First-principles data

With PBEsol on HSE06 geometries, we obtain for Au on Si's site next to interstitial F in diamond cubic Si (Fd-3m) (charge +1, spin 1/2, about Cs symmetry, nucleus: Si with 4 Si at 2.34 to 2.35 Å, 3.72 Å from the atom with the most spin) (remark: the isotropic part lacks core polarization) a Fermi-contact hyperfine coupling a for silicon-29 of -32.4 MHz and an anisotropic part b of the silicon-29 hyperfine interaction (where A∥ = a + 2b) of -6.08 MHz. With r2SCAN on r2SCAN+rVV10 geometries, we obtain for the 180° domain wall on the (100) plane in tetragonal PbTi0.500Zr0.500O3 (one random arrangement of 180 sites) (remark: not checked against measurements; the walls aren't all flat) a domain wall energy density of 126 mJ/m² and a mean areal energy barrier for flat-wall motion over one step of 32 mJ/m². Calculations on an O atom (bonded to 1 Al at 1.70 Å and 1 Hf at 1.90 Å with an angle of 148°; 5.2 Å from the defect's centre; 0.6 Å into the amorphous Al2O3 from the interface) at interstitial H (charge -1; 0.1 Å into the amorphous HfO2 from the interface) in a stack of amorphous HfO2 film on amorphous Al2O3 with r2SCAN ΔSCF on HSE06 geometries (remark: atoms' shifts narrowly missed their lab check; one small model of the interface; includes a wider rearrangement of the stack; the band offset between the layers probably has the wrong sign) yield an O 1s core-electron binding energy shift (ΔCEBE), zeroed at the interior average of the amorphous HfO2 film without the defect of 0.07 eV. Calculations on a Ga atom (bonded to 4 O; 3.52 Å from the defect) at an O vacancy holding one H (charge +1; as H on metal; the missing O was bonded to 2 Ga and 1 Zn; nearest metals Ga at 1.8 Å, Zn at 2.0 Å, Ga at 2.5 Å, Zn at 3.1 Å and Ga at 3.3 Å) in a-Ga-Zn-O (cation ratio Ga:Zn = 2:1) with DFT (r2SCAN) (remark: such values missed their lab check; a learned potential made the glass) yield a ⁷¹Ga quadrupolar coupling constant C_Q of 18.5 MHz and a ηQ of 0.68. Calculations on the reaction Ir(cod)(Cp)* + O* → Ir(cod)* + cyclo[CH(O)CHCHCHCH]* on Ir(111) (cod: 1,5-cyclooctadiene) with harmonic transition-state theory on rev-vdW-DF2 (remark: this method missed its lab check on barriers; the path may rise further; only an estimate, as no saddle converged) yield a log10 of the forward rate constant in s⁻¹ at 200 °C, per site at unit coverages of 1.1, a log10 of the forward rate constant in s⁻¹ at 300 °C, per site at unit coverages of 3.3, a log10 of the forward rate constant in s⁻¹ at 400 °C, per site at unit coverages of 4.8 and a log10 of the backward rate constant in site⁻¹ s⁻¹ at 300 °C and unit coverages of -17.1. With optB88-vdW//rev-vdW-DF2, we obtain for the reaction AlCl4* → AlCl3* + Cl* on Al-terminated θ-CuAl2(001) (remark: this method puts whole depositions too far uphill) a reaction energy E_rxn, non-interacting separate adsorbates of -0.09 eV. With r2SCAN+rVV10, we obtain for (Ga, La)-codoped w-AlN with Ga on 8.33% and La on 8.33% of cation sites (stress-free, one quasi-random Al40Ga4La4N48 cell) a V/N_cation of 22.34 Å³, an axial ratio of 1.604 and a mean u parameter of 0.3817. Calculations on one added water molecule (whole or as two hydroxyls) in amorphous Ga2O3 (at a site beside a void where it rests at charge 0 as a whole molecule, with O bonded to Ga at 2.20 Å) with hybrid DFT (HSE06) (remark: a learned potential made the glass; not checked against measurements, and a related check on crystals missed; one site in one model) yield a dissociation energy ΔE_diss (intact molecule → two hydroxyls) of 0.14 eV. Calculations on an isolated B⁰–Ta⁰ atom pair (lowest electronic state found, relative to the separate atoms) with scalar-relativistic Hartree-Fock (remark: not checked against measurements) yield an interatomic potential energy U(r) at r = 0.15 Å of 10706.7 eV, an interatomic potential energy U(r) at r = 0.2 Å of 5891.1 eV, an interatomic potential energy U(r) at r = 0.25 Å of 3574.1 eV, an interatomic potential energy U(r) at r = 0.3 Å of 2329.3 eV, an interatomic potential energy U(r) at r = 0.35 Å of 1582.1 eV and an interatomic potential energy U(r) at r = 0.4 Å of 1101.3 eV. Calculations on the reaction Si2H6* → 2 SiH3* on Mo(110) precovered with 4.5 N(CH3)2 per nm² (1.12 nm² cell) with r2SCAN+rVV10//rev-vdW-DF2 (remark: the same calculation in rev-vdW-DF2 missed its lab check on clean surfaces' barriers; the layer rearranges into a higher form than its reference, and a lower one may exist; only an estimate, as no saddle converged) yield an Ea of the reverse step, with the products adsorbed apart as the reference of 3.99 eV. Calculations on interstitial Mo in HfO2 (P42/nmc) with r2SCAN with HSE06 band edges (remark: a lower state may be missing; less sure for a partly filled d or f shell; a charge may not be stable; the host's gap may be too narrow) yield a double donor level (+2/+1) above Ev of 4.39 eV, a double donor level (+2/+1) below Ec of 1.98 eV, a donor level (+1/0) above Ev of 4.61 eV and a donor level (+1/0) below Ec of 1.76 eV. With DFT (r2SCAN), we obtain for an O atom (bonded to 1 In and 2 Ga; 2.91 Å from the defect) at interstitial H (charge -1; as H on metal; nearest metals In at 1.9 Å, In at 2.0 Å, Ga at 3.2 Å, Ga at 3.3 Å and In at 3.3 Å) in a-InGaZnO (In:Ga:Zn = 2:1:1) (remark: such values missed their lab check; a learned potential made the glass; usually not the lowest form at this charge) an electric quadrupole coupling constant C_Q of the O-17 nucleus of 5.36 MHz and a ηQ of 0.43. Calculations on anion dissociation (AlCl2(NCO)⁻ → AlCl(NCO) + Cl⁻, gas phase) with ωB97M-V//ωB97X-D3(BJ) (remark: not checked against measurements) yield a ΔE_diss(0 K) of 2.78 eV. Calculations on orthorhombic ZrCuSn intermetallic (Pnma) (r2SCAN structure, axes b < a < c) with LAK + Boltzmann transport with a constant mean free path (remark: not checked against measurements) yield an orbital contribution to the transverse MR ratio (3-axis avg., B·λ = 100 T·nm) of 1.3 %, an orbital contribution to the transverse MR ratio (3-axis avg., B·λ = 1000 T·nm) of 40 %, an orbital Δρ∥/ρ0 averaged over three axes at Bℓ = 100 T·nm of 0.72 % and an orbital Δρ∥/ρ0 averaged over three axes at Bℓ = 1000 T·nm of 21 %. With r2SCAN+rVV10, we obtain for an unsupported (011) nanosheet comprising 4 cationic layers of orthorhombic Pca21-ZrO2 (polar axis c, with 1 × (F⁻ added on the positive face and O replaced by F on the negative face) per 38 Å² cell) (remark: not checked against measurements) a CN_eff (cation layer 1 from the polarization's positive face) of 5.6, a CN_eff (cation layer 2 from the polarization's positive face) of 6.4, a CN_eff (cation layer 3 from the polarization's positive face) of 6.6 and a CN_eff (cation layer 4 from the polarization's positive face) of 5.1. Calculations on the reaction HfCl4 → HfCl3* + Cl* at a full inhibitor layer of bis(dimethylamino)dimethylsilane (bound by SiMe2(NMe2)2 → SiC4H12N* + C2H6N*; 1.3 per nm²) on bare C54-TiSi2(001) slab (1.57 nm² cell, gas at 10 Pa) with transition-state theory on r2SCAN+rVV10 (remark: not checked against measurements; from a constrained structure, not a true saddle; other bonds change too; the rate leaves out the wait in a deeper state, so may be far too fast; the slab has a lower form; the top may be a constrained point on the way into the layer; with estimated vibrations) yield a lg(r_net / s⁻¹) per site, competing pathways excluded, T = 150 °C of 2.8, a lg(r_net / s⁻¹) per site, competing pathways excluded, T = 250 °C of 2.2 and a lg(r_net / s⁻¹) per site, competing pathways excluded, T = 350 °C of 1.8. With DFT (r2SCAN), we obtain for an O atom (bonded to 1 In, 1 Ga and 2 Zn; to 1 In, 1 Ga and 1 Zn without the defect; 3.70 Å from the defect) at an O vacancy holding one H (charge +1; as H on metal; the missing O was bonded to 1 In, 1 Ga and 1 Zn; nearest metals In at 1.9 Å, Ga at 2.3 Å, Zn at 2.4 Å, In at 2.8 Å and In at 3.4 Å) in amorphous InGaZnO4 (remark: such values missed their lab check; a learned potential made the glass) an electric quadrupole coupling constant C_Q of the O-17 nucleus of 3.63 MHz and a ηQ of 0.74. Calculations on a native ruthenium interstitial (Ru(i)) in cubic ruthenium silicide RuSi (Pm-3m) (Ru-Ru dumbbell on Ru's site, oriented about ⟨110⟩) with PBEsol + dilute-defect thermodynamics with r2SCAN vibrations (remark: not checked against measurements) yield a log₁₀ of the thermal-equilibrium defect concentration per lattice site at 400 °C at exact stoichiometry of -53.6, a log10 ceq (per lattice site) at 400 °C, Ru-rich by 0.2 at.% of -50.4 and a log10 ceq (per lattice site) at 400 °C, Si-rich by 0.2 at.% of -56.9. Calculations on an isolated Ti⁰–In⁰ atom pair (lowest electronic state found, relative to the separate atoms) with scalar-relativistic ωB97M-V (remark: not checked against measurements) yield an interatomic potential energy U(r) at r = 2 Å of 2.767 eV, an interatomic potential energy U(r) at r = 2.2 Å of 0.772 eV and an interatomic potential energy U(r) at r = 2.4 Å of -0.094 eV. With scalar-relativistic r2SCAN, we obtain for an isolated Te⁰–Tl⁰ atom pair (lowest electronic state found, classical scattering by the repulsive part of the potential, Te striking Tl at rest, by laboratory energy) (remark: not checked against measurements) a nuclear stopping cross section per target atom at a projectile energy of 162 eV of 458 eV Å², a nuclear stopping cross section per target atom at a projectile energy of 487 eV of 914 eV Å², a nuclear stopping cross section per target atom at a projectile energy of 1624 eV of 1780 eV Å² and a nuclear stopping cross section per target atom at a projectile energy of 4873 eV of 2980 eV Å². With hybrid DFT (HSE06), we obtain for Y-substituted polar orthorhombic Hf0.5Zr0.5O2 with Y on 6.25% of cation sites and 1.56% of the O sites vacant to compensate it (stress-free, one quasi-random Hf15Zr15Y2O63 cell) (remark: not checked against measurements) an a-axis lattice constant of 5.268 angstrom, a cell length b of 5.061 angstrom and a c of 5.100 angstrom. Calculations on HBr on the pristine trigonal α-quartz SiO2 (0001) surface closed by siloxane bridges (coverage 0.70 per nm², intact) with HSE06-D3//r2SCAN+rVV10 (remark: not checked against measurements) yield an Ead (negative values indicate attraction to the surface) of -0.26 eV. With DFT (r2SCAN), we obtain for V_W at the (112) CTB (coherent twin boundary) in cubic W (Im-3m) a relaxation volume at a bulk-like site far from the fault plane of -5.6 Å³. Calculations on Co-doped Σ9 (221)[1-10] symmetric tilt grain boundary of fcc Rh (one solute atom per 0.87 nm²) with RPBE (remark: only its sign in r2SCAN was checked against measurements) yield a Rice-Wang change in work of separation per solute atom, solute at its most stable site on either fracture surface (negative if embrittling) of -0.02 eV.